Calculated properties

| formula | symmetry | theory | formation energy from the elements [eV/atom] |
|---|---|---|---|
| ordered Cd0.25Hg0.75Te | Amm2 | MACE-MPA-0+D3(BJ) (machine-learned potential) | -0.10 |
| ordered Ti2Si0.5Ge0.5WC4 | Cm | PET-MAD-S 1.6 (machine-learned potential) | -0.05 |
| BaSrSnBiO6 | F-43m | r2SCAN | -2.19 |
| ordered Cs2MgPbAs1.5P0.5 | Fmm2 | r2SCAN | -0.50 |